Computed values

With MACE-MPA-0 (machine-learned potential), we obtain for Pd substituting for Ni in Ni3C [R-3c] (1 in 24) a substitution energy E_sub of 0.64 eV.
With SevenNet-l3i5 (machine-learned potential), we obtain for the Fe2PtPdNi2(110) surface [P4/mmm] (3.7 Å slab) a specific surface energy of 1.66 J/m2.
Calculations on Hf substituting for W in WAs2 [C2/m] (1 in 12) with TM yield a DOS within ~0.4 eV of EF of 0.407 states/eV per atom.
Calculations on cobalt on the iron site (CoFe) in tetrataenite (NiFe) (1 out of 16) with r²SCAN yield a substitution energy E_sub of -0.04 eV.
With r²SCAN+rVV10, we obtain for a 2D sheet of Hf2Pt3S7Se3 [Cm] (2-layer stack) a hole effective mass mh* harmonically averaged over directions of 0.256 m₀.
With HSE06, we obtain for the Sr2CdO3(11-20) surface [P-3m1] (10.6 Å slab) a valence band maximum below the vacuum level of 4.45 eV.
With r²SCAN, we obtain for neutral silver on the lithium site (AgLi) in LiIr2AgO6 [R3] (40-atom cell, chemical potentials of the pure elements) (remark: doubtful: it includes the strain energy of another functional's geometry) a defect formation enthalpy ΔHf of 4.01 eV.
With HISS, we obtain for antimony on the magnesium site (Sb_Mg) in MgVO3 [Cmcm] (1 out of 6) a computed largest eigenvalue gap in the neighborhood of the Fermi level of 3.869 eV, a computed occupied-unoccupied gap of 3.869 eV, a total spin magnetic moment of the cell of 7 μ_B and a largest single-site spin moment (m_max) of 1.574 μ_B.
Calculations on neutral aluminum on the gallium site (AlGa) (site 2 of 6) in Ga6AlN3P4 [R3m] (42-atom cell, chemical potentials of the pure elements) with HSE06 yield a defect formation enthalpy ΔHf of -0.41 eV.
With r²SCAN, we obtain for silicon on the phosphorus site (SiP) in Ga3N2P [Imm2] (1 out of 5) a substitution energy E_sub of 2.42 eV.
Calculations on ordered ZrTa2MoSi1.5Ge0.5 [C2] with PET-OMAD-S (machine-learned potential) yield a mean atomic volume of 16.3 Å^3/atom.
Calculations on cesium on the francium site (CsFr) in FrNa2Cu3P2 [R-3m] (1 out of 4) with r²SCAN+SOC yield a computed largest eigenvalue gap in the neighborhood of the Fermi level of 0.543 eV and a computed occupied-unoccupied gap of 0.543 eV.